InAl5P6 [Cm]; HSE06@PBE; calculated band gap 2.52 eV
hexagonal tungstic oxide [P6/mmm]; HSE06@PBE; calculated smallest direct gap 2.968 eV; vs observed: WO3 (P21/c): smallest direct gap 3.5 eV (direct optical gap, photoelectrochemical)
GaS [P-6m2]; PBE+D3(BJ); density 3.894 g/cm³; mean distance to the nearest neighbour 2.356 Å; lattice constant a 3.608 Å; lattice constant c 15.40 Å; mean distance from the S site to its 3 nearest neighbours 2.356 Å; vs observed: GaS (hexagonal (lamellar), P63/mmc): density 3.86 g/cm³
cubic calcium titanium oxide [Pm-3m]; DFT-r2SCAN; shear modulus (Hill average) 116.4 GPa; Young's modulus (Hill average) 291.3 GPa; elastic constant C11 372.7 GPa; elastic constant C12 105.9 GPa; elastic constant C44 106.3 GPa; vs observed: CaTiO3 (perovskite, Pnma): shear modulus 104 GPa (isotropic aggregate)
NbWS3Se [P3m1], ε_biax = +1.5% in the (0001) plane; GFN1-xTB (tight binding) (remark: doubtful: it relaxed to a cell whose proportions differ from the given one's by over 8%); volume 17.5 Å³/atom
Pb4Mg4S7Se [Cm]; HSE06@PBE; calculated band gap 1.87 eV
NaAlSi [P4/nmm]; DFT-PBE (remark: doubtful); density of states within about 0.2 eV of the Fermi level 0.133 states/eV per atom
BaNi2GaSi [I4mm]; DFT-PBE; lattice constant a 4.212 Å; lattice constant c 11.45 Å; density 5.765 g/cm³; mean distance to the nearest neighbour 2.538 Å
Au2PdInSn4 [P2/m], +0.75% biaxial strain in the (001) plane; DFT-r2SCAN; lattice constant a 5.631 Å; lattice constant b 4.402 Å; lattice constant c 7.706 Å; density 9.485 g/cm³; mean distance to the nearest neighbour 2.766 Å; shortest distance from Pd to its first shell of neighbours 2.709 Å
LaLuAl2O6 [P-3m1]; DFT-PBE; hole mass (harmonic mean over directions) 1.914 m_e
YInAlGaO6 [R3], +1% biaxial strain in the (0001) plane, other dimensions held; RPBE; calculated smallest direct gap 2.889 eV
Hf2CoNi3Si4 [C222]; DFT-PBEsol; density of states within about 0.2 eV of the Fermi level 0.551 states/eV per atom; spin polarisation near the Fermi level 3.86 %; largest spin moment on one atom 0.475 μB